DFT results

formula & space group & method & absorption cross section per unit volume of a small sphere in water from 400 to 700 nm [μm²/μm³] & absorption cross section per unit volume of a small sphere in water from 700 to 1350 nm [μm²/μm³] \\
\hline
CeGeTi & P4/nmm & DFT (r2SCAN) & 15 & 5.4 \\
IrPd$_{2}$Zn$_{8}$ & Immm & DFT (r2SCAN) & 19 & 5.2 \\
Pd2PbBi & Cm & DFT (r2SCAN) & 14 & 3.6 \\
La$_{2}$NSnY & P4/mmm & r2SCAN+rVV10 & 16 & 9.7 \\